Simulation summary

[DFT (r2SCAN)] Y2CO(10-10) (space group R-3m, #166), film thickness 5.0 Å: average DOS within approximately ±0.2 eV of the Fermi level = 0.342 states/eV per atom
[DFT-PBEsol] tetragonal WSi2 (space group I4/mmm), (001) surface, 7.8 Å film: average DOS within approximately ±0.2 eV of the Fermi level = 0.612 states/eV per atom
[DFT (LDA)] CdSnAs2 (cadmium tin arsenide) (space group R-3m, #166), (11-20) surface, film thickness 8.0 Å: average DOS within approximately ±0.2 eV of the Fermi level = 0.445 states/eV per atom
[DFT-PBE] W2FeB2 (space group Immm), (100) surface, 7.9 Å film: average DOS within approximately ±0.2 eV of the Fermi level = 0.563 states/eV per atom, spin polarization P close to the Fermi level = -14.16 %, largest atomic spin magnetic moment = 2.077 Bohr magnetons
[DFT (r2SCAN)] RuCoSi2 (space group P21), (100) surface, 9.2 Å film: average DOS within approximately ±0.2 eV of the Fermi level = 0.424 states/eV per atom, spin polarization P close to the Fermi level = 5.13 %, largest atomic spin magnetic moment = 0.678 Bohr magnetons
[DFT-PBEsol] Ag (silver), (0001)-oriented slab, around 7 angstroms thick, outermost silver swapped out for indium (remark: doubtful): average DOS within approximately ±0.2 eV of the Fermi level = 0.314 states/eV per atom
[DFT (r2SCAN)] ZrVP(100) (space group Pnma, #62), film thickness 9.8 Å: average DOS within approximately ±0.2 eV of the Fermi level = 0.609 states/eV per atom
[DFT-PBEsol] WMo (space group Cmmm), (100) surface, 11.1 Å film: average DOS within approximately ±0.2 eV of the Fermi level = 0.898 states/eV per atom
[DFT-PBEsol] Li (lithium), (110)-oriented slab, around 7 angstroms thick, outermost lithium swapped out for calcium: average DOS within approximately ±0.2 eV of the Fermi level = 1.548 states/eV per atom
[DFT (LDA)] 1T-titanium diselenide: average DOS within approximately ±0.2 eV of the Fermi level = 0.322 states/eV per atom, Fermi velocity averaged over the Fermi surface = 4.517 10⁵ m/s
[DFT-PBEsol] fluorite-type lanthanum dihydride(110), film thickness 9.9 Å: average DOS within approximately ±0.2 eV of the Fermi level = 0.317 states/eV per atom
[r2SCAN+SOC] gamma-platinum dibismuthide(10-10), film thickness 11.6 Å: average DOS within approximately ±0.2 eV of the Fermi level = 0.440 states/eV per atom